Relaxed structures from a DFT study of Si on Al's site at the Sb core of the 30° Shockley partial in AlSb (F-43m)

They can include metastable forms and reference structures, such as a clean host or a free molecule. Learned potentials proposed many of the starting structures, and made any amorphous part.

The defect in the dipole's cell (Al287Sb288Si, charge -1), relaxed in r2SCAN:
576
Lattice="23.3494 -21.4254 1.0394 22.1577 21.4254 -0.9375 0 0 17.4789" pbc="T T T"
Sb 13.613 10.242 -0.415
Al 16.154 11.123 -0.271
Al 31.299 11.17 -0.31
Sb 18.718 6.673 -0.225
Sb 26.311 6.676 -0.179
Al 21.25 7.559 -0.18
Al 28.825 7.569 -0.233
Sb 21.23 10.234 -0.193
Sb 28.796 10.244 -0.23
Al 23.757 11.128 -0.18
Sb 16.187 13.806 -0.238
Al 18.727 14.693 -0.155
Al 26.292 14.705 -0.161
Al 26.382 4.002 -0.122
Sb 23.77 13.804 -0.137
Sb 18.798 17.37 -0.059
Sb 26.335 17.379 -0.074
Al 21.338 18.279 -0.029
Sb 13.982 -0.483 0.066
Al 16.487 0.465 0.125
Sb 19.138 -4.019 0.226
Al 29.273 -3.116 0.247
Sb 34.469 -3.91 0.412
Al 14.117 -3.167 0.356
Al 34.448 -6.615 0.515
Al 11.663 -6.751 0.572
Sb 9.139 -7.596 0.677
Sb 11.654 -4.097 0.654
Al 6.691 -3.129 0.811
Al 37.03 -3.067 0.91
Sb 6.813 -0.447 0.957
Al 4.337 0.47 1.056
Sb 44.901 -0.465 1.169
Si 11.772 0.336 1.218
Al 42.402 0.444 1.236
Sb 4.602 3.141 1.312
Sb 37.196 -0.406 1.371
Al 7.155 4.034 1.383
Sb 7.229 6.709 1.474
Sb 12.24 2.951 1.602
Al 37.577 4.082 1.62
Sb 37.618 6.744 1.663
Al 9.787 7.539 1.664
Al 12.343 11.164 1.745
Sb 35.07 3.261 1.812
Sb 14.844 6.566 1.84
Al 32.584 7.629 1.812
Sb 32.569 10.288 1.845
Al 14.871 3.843 1.904
Sb 30.093 6.684 1.942
Al 17.393 7.502 1.943
Sb 17.406 10.196 1.924
Al 30.156 4.007 2.004
Sb 22.523 6.67 2.01
Al 25.044 7.56 2.006
Sb 25.017 10.235 2
Al 19.943 11.102 1.988
Al 27.536 11.13 1.965
Sb 19.974 13.786 2.031
Sb 27.538 13.803 2.009
Sb 32.744 -0.451 2.118
Sb 20.068 3.105 2.053
Sb 27.651 3.11 2.065
Al 22.589 3.996 2.072
Al 22.505 14.689 2.055
Sb 22.567 17.368 2.149
Al 25.094 18.282 2.132
Sb 25.304 -0.458 2.212
Al 20.235 0.435 2.229
Al 27.813 0.437 2.175
Sb 17.739 -0.461 2.306
Sb 20.398 -18.3 2.399
Al 22.918 -17.393 2.358
Sb 22.991 -14.717 2.442
Al 25.518 -13.823 2.445
Al 22.992 -6.689 2.449
Sb 22.933 -4.016 2.376
Al 17.872 -3.133 2.41
Al 25.452 -3.128 2.377
Al 17.972 -13.806 2.511
Sb 17.978 -11.137 2.542
Sb 25.547 -11.145 2.478
Al 28.079 -10.257 2.519
Al 20.494 -10.249 2.488
Sb 20.474 -7.577 2.473
Sb 28.074 -7.579 2.494
Sb 15.377 -4.032 2.544
Sb 30.568 -4.01 2.474
Al 33.095 -3.076 2.528
Al 15.428 -6.698 2.565
Al 30.608 -6.687 2.571
Al 35.057 0.722 2.62
Sb 33.165 -11.185 2.669
Al 12.937 -10.276 2.684
Sb 12.928 -7.617 2.731
Sb 35.718 -7.561 2.732
Al 7.891 -6.715 2.883
Al 10.424 -3.129 2.852
Al 38.268 -6.707 2.976
Sb 7.921 -4.051 2.963
Sb 38.328 -4.026 3.07
Al 8.162 0.416 3.122
Al 40.892 -3.148 3.172
Sb 3.095 -0.458 3.231
Al 0.6 0.453 3.295
Sb 10.632 -0.518 3.382
Sb 41.152 -0.477 3.402
Al 38.655 0.399 3.508
Sb 8.411 3.077 3.558
Sb 38.799 3.101 3.755
Sb 11.068 6.526 3.847
Al 11.012 3.785 3.861
Al 36.365 7.616 3.869
Sb 13.604 10.213 3.948
Al 33.866 4.183 4.008
Sb 33.826 6.822 4.003
Al 13.585 7.507 3.998
Sb 16.222 3.025 4.136
Sb 18.704 6.647 4.14
Al 28.829 7.567 4.132
Sb 28.795 10.237 4.137
Al 16.141 11.113 4.096
Al 31.307 11.14 4.054
Sb 16.172 13.802 4.133
Sb 31.424 3.11 4.176
Al 18.743 3.969 4.205
Al 26.381 3.997 4.243
Sb 26.315 6.671 4.187
Al 21.235 7.545 4.184
Sb 21.222 10.222 4.174
Al 23.749 11.119 4.186
Sb 23.764 13.796 4.229
Al 18.712 14.688 4.218
Al 26.286 14.696 4.206
Al 31.522 0.413 4.326
Sb 23.87 3.106 4.264
Sb 18.775 17.367 4.321
Sb 26.334 17.372 4.294
Al 21.312 18.276 4.346
Sb 13.911 -0.515 4.379
Sb 21.539 -0.457 4.408
Sb 29.023 -0.459 4.405
Al 24.038 0.435 4.388
Sb 24.159 -18.292 4.538
Al 26.695 -17.387 4.546
Al 16.397 0.343 4.487
Al 19.143 -17.402 4.601
Sb 26.776 -14.709 4.632
Al 21.729 -13.824 4.635
Sb 24.26 -7.58 4.642
Sb 19.154 -4.022 4.594
Sb 26.733 -4.021 4.584
Al 21.66 -3.128 4.552
Al 29.258 -3.121 4.624
Sb 19.212 -14.722 4.679
Al 29.315 -13.819 4.695
Sb 21.75 -11.147 4.67
Sb 29.356 -11.136 4.718
Al 16.721 -10.257 4.74
Al 24.274 -10.256 4.66
Sb 16.703 -7.592 4.733
Al 19.211 -6.692 4.661
Al 26.788 -6.695 4.664
Sb 14.212 -11.155 4.841
Al 31.901 -10.256 4.829
Sb 31.918 -7.559 4.779
Sb 34.486 -3.909 4.776
Al 14.14 -3.106 4.754
Al 11.66 -6.753 4.938
Al 34.453 -6.616 4.88
Sb 9.141 -7.624 5.04
Sb 11.664 -4.103 4.985
Al 6.696 -3.145 5.174
Al 35.116 0.721 5.236
Al 37.07 -3.101 5.259
Sb 6.872 -0.463 5.305
Al 4.381 0.459 5.415
Sb 44.827 -0.465 5.561
Al 42.328 0.445 5.64
Sb 37.429 -0.474 5.719
Sb 4.609 3.132 5.683
Al 7.165 4.008 5.743
Sb 7.235 6.689 5.84
Al 37.602 4.085 5.961
Sb 37.624 6.746 6.035
Al 9.8 7.505 6.002
Sb 12.386 2.966 6.123
Sb 35.112 3.237 6.137
Al 12.342 11.156 6.106
Sb 14.887 6.628 6.209
Al 32.577 7.63 6.218
Sb 32.566 10.285 6.232
Al 14.914 3.935 6.272
Al 30.145 4.009 6.342
Sb 30.085 6.684 6.312
Al 17.423 7.536 6.309
Sb 17.421 10.22 6.29
Al 27.529 11.111 6.332
Sb 20.069 3.104 6.407
Sb 27.642 3.109 6.435
Al 22.589 3.994 6.435
Sb 22.521 6.667 6.374
Al 25.043 7.553 6.37
Sb 25.01 10.226 6.367
Al 19.955 11.112 6.356
Sb 19.98 13.791 6.397
Sb 27.52 13.779 6.377
Al 22.508 14.69 6.421
Sb 32.959 -0.39 6.471
Sb 22.564 17.367 6.511
Al 25.087 18.282 6.492
Sb 17.814 -0.476 6.619
Sb 25.277 -0.461 6.603
Al 12.727 0.31 6.616
Al 20.288 0.438 6.586
Al 27.773 0.436 6.576
Al 22.902 -17.391 6.733
Sb 20.379 -18.299 6.774
Sb 22.982 -14.714 6.814
Al 25.51 -13.815 6.817
Sb 25.545 -11.137 6.848
Sb 20.472 -7.578 6.85
Al 22.99 -6.69 6.823
Sb 22.93 -4.018 6.752
Sb 30.591 -3.987 6.838
Al 17.899 -3.142 6.786
Al 25.448 -3.13 6.751
Al 17.976 -13.805 6.88
Sb 17.979 -11.137 6.918
Al 20.494 -10.249 6.862
Al 28.078 -10.247 6.891
Sb 28.081 -7.567 6.863
Al 15.447 -6.736 6.937
Al 30.618 -6.671 6.936
Sb 15.417 -4.08 6.883
Al 33.124 -3.041 6.884
Sb 33.17 -11.211 7.022
Al 12.945 -10.314 7.045
Sb 12.95 -7.668 7.066
Sb 35.713 -7.567 7.1
Al 7.874 -6.763 7.242
Al 10.401 -3.305 7.215
Sb 7.876 -4.106 7.335
Al 38.26 -6.706 7.354
Sb 38.309 -4.022 7.466
Al 40.869 -3.139 7.555
Sb 3.086 -0.458 7.566
Al 0.601 0.457 7.636
Al 8.015 0.461 7.557
Sb 10.405 -0.67 7.729
Sb 41.059 -0.46 7.824
Sb 8.456 3.1 7.93
Al 38.554 0.474 7.967
Sb 38.78 3.15 8.142
Al 11.062 3.895 8.228
Sb 11.065 6.602 8.234
Al 36.363 7.611 8.248
Sb 13.611 10.237 8.317
Al 33.864 4.06 8.354
Sb 33.85 6.731 8.366
Al 13.601 7.539 8.362
Al 31.297 11.147 8.426
Sb 16.269 3.095 8.497
Sb 31.388 3.136 8.536
Sb 18.725 6.673 8.509
Al 28.823 7.559 8.506
Sb 21.229 10.233 8.545
Sb 28.792 10.23 8.507
Al 16.153 11.122 8.464
Sb 16.185 13.805 8.499
Al 31.606 0.473 8.616
Sb 23.868 3.107 8.635
Al 18.79 3.998 8.573
Al 26.381 3.999 8.615
Sb 26.308 6.671 8.558
Al 21.254 7.558 8.554
Al 23.755 11.122 8.557
Sb 23.76 13.798 8.6
Al 18.724 14.692 8.584
Al 26.28 14.692 8.573
Sb 29.096 -0.447 8.745
Sb 18.792 17.369 8.681
Sb 26.311 17.366 8.66
Al 21.331 18.278 8.715
Sb 14.119 -0.505 8.792
Sb 21.525 -0.457 8.801
Al 16.573 0.436 8.774
Al 24.022 0.436 8.779
Sb 24.159 -18.29 8.902
Al 26.694 -17.384 8.909
Al 21.662 -3.128 8.931
Al 19.14 -17.394 8.98
Sb 26.778 -14.707 8.996
Al 21.727 -13.82 9.009
Sb 21.752 -11.144 9.043
Al 24.275 -10.251 9.032
Sb 24.265 -7.575 9.014
Al 19.208 -6.698 9.042
Al 26.792 -6.685 9.033
Sb 19.158 -4.028 8.978
Sb 26.742 -4.01 8.953
Al 29.271 -3.114 8.986
Sb 19.208 -14.716 9.055
Al 29.32 -13.827 9.057
Sb 29.357 -11.143 9.083
Al 16.715 -10.268 9.121
Sb 16.699 -7.603 9.121
Sb 31.915 -7.567 9.142
Sb 34.468 -3.911 9.149
Al 14.16 -3.174 9.051
Sb 14.197 -11.149 9.234
Al 31.903 -10.267 9.183
Al 34.447 -6.618 9.249
Al 11.695 -6.859 9.276
Sb 11.723 -4.232 9.297
Sb 9.143 -7.625 9.405
Al 6.66 -3.148 9.532
Al 37.029 -3.068 9.648
Sb 6.71 -0.456 9.686
Al 4.26 0.483 9.791
Sb 44.886 -0.466 9.925
Al 42.391 0.444 9.983
Sb 4.606 3.145 10.05
Sb 37.198 -0.407 10.11
Al 7.179 4.009 10.108
Sb 7.235 6.692 10.21
Al 37.577 4.082 10.367
Sb 37.618 6.744 10.418
Al 9.79 7.546 10.383
Sb 12.44 3.076 10.481
Al 12.345 11.169 10.476
Sb 35.069 3.262 10.555
Al 14.969 3.998 10.641
Sb 14.912 6.678 10.576
Al 32.585 7.629 10.556
Sb 32.568 10.29 10.59
Sb 10.441 -0.658 10.693
Al 30.155 4.008 10.745
Sb 22.527 6.673 10.747
Sb 30.092 6.685 10.684
Al 17.447 7.565 10.679
Al 25.048 7.561 10.745
Sb 17.433 10.244 10.663
Sb 25.018 10.234 10.738
Al 19.967 11.129 10.728
Al 27.536 11.124 10.7
Sb 27.532 13.795 10.741
Sb 20.077 3.113 10.785
Sb 27.649 3.111 10.806
Al 22.596 4 10.808
Sb 19.986 13.806 10.772
Al 22.516 14.699 10.797
Sb 32.745 -0.451 10.858
Al 12.831 0.447 10.884
Al 27.813 0.439 10.924
Sb 22.573 17.376 10.892
Al 25.1 18.285 10.873
Sb 17.764 -0.455 11.014
Sb 25.304 -0.455 10.969
Al 20.259 0.445 10.971
Sb 20.391 -18.301 11.14
Al 22.908 -17.39 11.099
Sb 22.937 -4.014 11.126
Al 25.455 -3.125 11.122
Sb 22.986 -14.715 11.182
Al 25.513 -13.819 11.184
Sb 25.545 -11.142 11.217
Al 20.495 -10.25 11.235
Sb 20.476 -7.578 11.225
Sb 28.073 -7.574 11.231
Al 22.994 -6.687 11.195
Sb 30.568 -4.009 11.21
Al 17.889 -3.127 11.153
Al 17.972 -13.808 11.259
Sb 17.979 -11.139 11.296
Al 28.076 -10.251 11.255
Al 15.429 -6.711 11.306
Al 30.608 -6.686 11.302
Sb 15.392 -4.042 11.253
Al 33.095 -3.076 11.265
Sb 33.166 -11.18 11.396
Al 12.935 -10.272 11.443
Al 10.418 -3.25 11.398
Al 35.059 0.721 11.36
Sb 12.922 -7.609 11.495
Sb 35.719 -7.557 11.467
Al 7.886 -6.739 11.603
Al 38.269 -6.704 11.713
Sb 7.903 -4.077 11.671
Al 8.185 0.459 11.743
Sb 38.328 -4.024 11.809
Al 40.892 -3.147 11.915
Sb 3.092 -0.457 11.989
Al 0.597 0.455 12.048
Sb 41.15 -0.478 12.15
Al 38.654 0.396 12.252
Sb 8.502 3.095 12.278
Sb 38.799 3.097 12.499
Al 11.084 3.933 12.593
Sb 11.072 6.634 12.599
Al 36.362 7.631 12.62
Sb 33.826 6.827 12.747
Al 13.61 7.559 12.733
Sb 13.615 10.254 12.689
Al 33.867 4.187 12.75
Al 16.156 11.137 12.836
Al 31.314 11.162 12.795
Sb 16.264 3.12 12.876
Sb 31.425 3.112 12.917
Sb 18.729 6.681 12.881
Sb 26.318 6.678 12.929
Al 21.258 7.564 12.926
Al 28.832 7.579 12.874
Sb 21.238 10.241 12.915
Sb 28.802 10.253 12.878
Al 23.764 11.133 12.928
Sb 16.18 13.821 12.874
Al 26.305 14.709 12.944
Sb 23.869 3.111 13.007
Al 18.794 4.005 12.951
Al 26.382 4.002 12.986
Sb 23.781 13.81 12.97
Al 18.722 14.699 12.96
Sb 26.366 17.388 13.029
Sb 13.963 -0.475 13.138
Sb 29.027 -0.459 13.149
Al 24.024 0.439 13.142
Al 31.525 0.415 13.068
Sb 18.783 17.376 13.064
Al 21.323 18.28 13.09
Sb 21.514 -0.451 13.173
Al 16.459 0.457 13.155
Sb 24.158 -18.29 13.273
Al 19.142 -17.404 13.344
Al 26.693 -17.383 13.277
Sb 19.148 -4.013 13.345
Sb 26.737 -4.02 13.327
Al 21.659 -3.122 13.299
Sb 19.214 -14.725 13.423
Sb 26.775 -14.706 13.368
Al 21.731 -13.825 13.378
Al 29.313 -13.813 13.419
Sb 21.754 -11.149 13.413
Sb 29.356 -11.131 13.449
Al 24.277 -10.255 13.402
Sb 24.265 -7.58 13.385
Al 19.207 -6.686 13.409
Al 26.792 -6.693 13.405
Al 14.112 -3.139 13.417
Al 29.262 -3.122 13.364
Al 16.718 -10.246 13.489
Sb 16.694 -7.577 13.487
Sb 31.918 -7.549 13.511
Sb 34.487 -3.907 13.515
Sb 14.206 -11.134 13.603
Al 31.897 -10.241 13.553
Al 34.456 -6.613 13.618
Al 11.633 -6.644 13.661
Sb 11.591 -3.94 13.696
Sb 9.142 -7.592 13.777
Al 6.735 -3.133 13.903
Al 37.07 -3.102 13.999
Sb 7.003 -0.452 13.999
Al 35.117 0.721 13.976
Al 4.466 0.456 14.125
Sb 44.836 -0.463 14.314
Al 42.334 0.444 14.387
Sb 4.624 3.134 14.402
Al 7.17 4.025 14.44
Sb 37.427 -0.475 14.461
Sb 7.236 6.706 14.559
Al 37.603 4.084 14.701
Al 9.78 7.58 14.735
Sb 37.627 6.745 14.774
Sb 12.414 3.108 14.852
Sb 35.113 3.237 14.877
Al 12.347 11.172 14.851
Al 14.949 4.01 15.015
Sb 14.908 6.688 14.95
Al 32.58 7.647 14.958
Sb 17.434 10.245 15.031
Sb 32.566 10.307 14.974
Al 30.147 4.017 15.082
Sb 22.526 6.674 15.12
Sb 30.089 6.694 15.053
Al 17.446 7.566 15.05
Al 25.049 7.565 15.113
Sb 25.024 10.242 15.109
Al 19.969 11.128 15.096
Al 27.544 11.139 15.074
Sb 19.993 13.805 15.138
Sb 27.549 13.816 15.119
Sb 32.963 -0.391 15.212
Sb 20.07 3.111 15.161
Sb 27.644 3.113 15.176
Al 22.594 3.998 15.182
Al 22.523 14.702 15.162
Al 25.118 18.292 15.232
Sb 25.275 -0.46 15.346
Al 20.213 0.44 15.335
Al 27.774 0.439 15.317
Al 12.747 0.475 15.281
Sb 22.589 17.378 15.251
Sb 17.691 -0.451 15.383
Sb 20.384 -18.301 15.514
Al 22.907 -17.393 15.472
Sb 22.93 -4.017 15.493
Al 17.87 -3.122 15.519
Al 25.448 -3.129 15.492
Sb 22.987 -14.716 15.554
Al 17.978 -13.803 15.62
Al 25.514 -13.816 15.556
Sb 25.55 -11.139 15.588
Al 20.497 -10.249 15.602
Al 28.082 -10.247 15.628
Sb 20.474 -7.577 15.59
Sb 28.085 -7.568 15.602
Al 22.992 -6.689 15.563
Sb 15.365 -4.013 15.617
Sb 30.595 -3.988 15.578
Al 33.127 -3.041 15.625
Sb 17.981 -11.134 15.659
Al 15.419 -6.689 15.673
Al 30.622 -6.671 15.676
Sb 33.162 -11.156 15.761
Al 12.926 -10.239 15.787
Sb 12.904 -7.566 15.813
Sb 35.717 -7.554 15.843
Al 7.905 -6.702 15.987
Al 10.44 -3.112 16.023
Al 38.264 -6.7 16.097
Sb 7.934 -4.028 16.081
Sb 38.312 -4.018 16.208
Al 40.873 -3.137 16.296
Sb 3.159 -0.449 16.293
Al 8.063 0.528 16.3
Sb 10.523 -0.417 16.429
Al 0.652 0.453 16.37
Sb 41.059 -0.46 16.565
Al 38.554 0.474 16.707
Sb 8.414 3.169 16.654
Sb 38.784 3.148 16.879
Al 10.991 4.002 16.912
Sb 11.044 6.681 16.952
Al 36.361 7.623 16.975
Al 33.865 4.063 17.091
Sb 33.851 6.735 17.102
Al 13.598 7.545 17.111
Sb 16.254 3.107 17.239
Sb 31.389 3.138 17.274
Al 18.786 4 17.329
Al 31.608 0.475 17.354
Sb 23.868 3.108 17.379
Sb 21.494 -0.456 17.529
Sb 29.101 -0.449 17.481
Al 24.001 0.435 17.51
Sb 24.173 -18.292 17.637
Al 26.708 -17.39 17.641
Al 19.144 -17.396 17.719
Sb 26.784 -14.712 17.732
Al 21.731 -13.823 17.748
Sb 26.745 -4.013 17.692
Al 21.648 -3.127 17.663
Sb 19.213 -14.718 17.792
Al 29.323 -13.826 17.79
Sb 21.756 -11.146 17.78
Sb 29.359 -11.142 17.821
Al 24.279 -10.253 17.771
Sb 16.684 -7.581 17.846
Sb 24.269 -7.577 17.751
Al 19.199 -6.691 17.771
Al 26.796 -6.688 17.772
Sb 14.192 -11.133 17.95
Al 16.709 -10.251 17.85
Al 31.9 -10.256 17.936
Sb 31.915 -7.56 17.889
